Simulation summary

Calculations on the Ag–Ga complex (Ag_{Zn}–Ga_{Zn}) in ZnO (charge state +1, total spin 1/2, approximate point group C1) with r2SCAN on HSE06 geometries yield a total net spin on silver atoms of 0.37 electrons, a total net spin on gallium atoms of 0.00 electrons, a total net spin on oxygen atoms of 0.58 electrons and a total net spin on zinc atoms of 0.05 electrons.